First-principles data

When YbNiGa (001) (Pnma) (14.7 Å thick layer) is calculated with DFT-HSE06 (remark: doubtful: it includes the strain energy of another functional's geometry), the surface energy γ is 1.12 J/m².